According to HSE06, KNa2Au3C6 (space group C2/m) (remark: doubtful: it includes the strain energy of another functional's geometry) has an E_mix (ref. NaAuC2 and KAuC2, both P4/mmm) of 15.42 meV/atom.
According to rSCAN, K2NaAu3C6 (space group C2/m) (remark: doubtful: it includes the strain energy of another functional's geometry) has an E_mix (ref. NaAuC2 and KAuC2, both P4/mmm) of 12.79 meV/atom.